Within PBEsol, the band of the antisymmetric deformation of CH3 bonded to N (12 modes per cell) at the reacting site after the step Zn-O-H* + Hf(NMe2)4 → Zn-O-Hf(NMe2)3* + HNMe2 (earlier: ZnMe2 binds at O-H and loses Me as CH4, then H2O replaces the grafted group's Me with OH, releasing CH4) on α-cristobalite SiO2(101) with 4.9 single silanols per nm² (1.6 nm² cell) (remark: not checked against measurements; the product may have lower forms; rough, from few k-points) is found to have an infrared intensity (per cell, summed over both in-plane directions) of 77 km/mol.